formula & space group & system & theory & remark & E$_{surf}$ [J m⁻²] & expt. \\
\hline
TiGe$_{2}$ & P6$_{2}$22, hexagonal & (0001) slab, slab thickness = 11.3 Å & PBEsol & - & 1.7 & - \\
IrAsTe & Pca2$_{1}$, orthorhombic & (010) slab, slab thickness = 18.5 Å & MACE-MPA-0+D3(BJ) (machine-learned potential) & - & 1.4 & - \\
La$_{6}$PAs$_{5}$ & C2/m, monoclinic & (010) slab, slab thickness = 12.9 Å & SevenNet-l3i5 (machine-learned potential) & - & 1.0 & - \\
Sc4C2SSe & P-6m2 & (11-20) surface, 8.6 Å film & PBEsol & - & 1.7 & - \\
CoPt$_{2}$Cu & R$\bar{3}$m, rhombohedral & (10$\bar{1}$0) slab, slab thickness = 7.8 Å & r²SCAN & - & 1.9 & - \\
SrMnRhGe$_{2}$ & I$\bar{4}$m2, tetragonal & (100) slab, slab thickness = 4.1 Å & PBEsol & - & 1.3 & - \\
ThNiSi & I4$_{1}$md, tetragonal & (110) slab, slab thickness = 7.1 Å & r2SCAN+rVV10 & - & 1.8 & - \\
Ta$_{3}$Mo$_{5}$ & I4mm, tetragonal & (100) slab, slab thickness = 6.7 Å & EAM (force field) & - & 2.1 & - \\
LaSbO4 & C2/c & (001) surface, 10.2 Å film & SevenNet-0 (machine-learned potential) & - & 0.9 & - \\
MgTe & Pmmn, orthorhombic & (010) slab, slab thickness = 21.0 Å & HISS+SOC & doubtful: it includes the strain energy of another functional's geometry & 0.3 & - \\
CdSe & Pmmn, orthorhombic & (100) slab, slab thickness = 4.3 Å & PBEsol & - & 0.3 & - \\
Ti$_{5}$WGe$_{2}$Si$_{2}$ & Cmmm, orthorhombic & (010) slab, slab thickness = 6.5 Å & HSE06 & doubtful: it includes the strain energy of another functional's geometry & 1.4 & - \\
Zr4RuRh & P4/mmm & (110) surface, 6.9 Å film & r²SCAN & - & 1.8 & - \\
CaLaSe$_{2}$ & I4$_{1}$/amd, tetragonal & (001) slab, slab thickness = 8.9 Å & HISS & doubtful: it includes the strain energy of another functional's geometry & 0.5 & - \\
Fe & P6/mmm & (11-20) surface, 3.8 Å film & r²SCAN & - & 2.2 & Fe (Im-3m): mean surface energy 2 J/m² \\
GaAl2C & P63/mmc & (10-10) surface, 13.2 Å film & LDA & doubtful: it includes the strain energy of another functional's geometry & 1.5 & - \\